Computed values

Within HSE06, Sc₂SeS₂ in Immm is found to have a calculated bandgap energy of 2.13 eV.
Within HSE06, huntite-type YGa₃(BO₃)₄ is found to have a calculated bandgap energy of 6.73 eV.
Na₂Ca₂TeO₆ in C2/m was studied in DD-r2SCANH with spin-orbit coupling, where its calculated bandgap energy equals 6.35 eV.
CsSnSe₃ in P1̄ was studied in HSE06, where its calculated bandgap energy equals 1.89 eV.
BiGaO₄ in Cmmm was studied in HSE06, where its calculated bandgap energy equals 1.09 eV.
ordered Mg₀.₇₅Zn₀.₂₅O in Pmn2₁ was studied in HSE06, where its calculated bandgap energy equals 4.55 eV.
Within HSE06, TlCa₂IrO₆ in C2/m is found to have a calculated bandgap energy of 1.89 eV.
Within r2SCANh, Ga₂TeSe₂ in I4₁md is found to have a calculated bandgap energy of 2.68 eV.
Cs₃HgI₅ in Pbca was studied in HSE06, where its calculated bandgap energy equals 3.06 eV.
Li₄Fe₃Ti₃Sn₂O₁₆ in Cm was studied in r2SCAN+U, where its calculated bandgap energy equals 1.03 eV.
Within HSE06, Hg2ZnTe3 in Cc is found to have a calculated bandgap energy of 0.59 eV.
Within HSE06, MgSb2Se4 in R-3m is found to have a calculated bandgap energy of 0.76 eV.